DFT results

When Mg_6 cluster on the clean ZrN(100) surface (lowest-energy 3D or upright configuration) is calculated with r2SCAN+rVV10 (remark: the program warned about an electronic state), the shortest intracluster Mg–Mg distance is 3.11 Å, the closest contact with a surface N atom is 2.21 Å, the Σm_Hirshfeld over the cluster atoms (spin only) is 0.4 μB and the metal–support adhesion energy of the whole cluster, with the free cluster held in its adsorbed shape (positive if bound) is 7.45 eV.